DFT results

crystal	symmetry	theory	cell volume per atom [Å3/atom]
GaIrO4	I4_1md, no. 109	DFT (r2SCAN)	10.3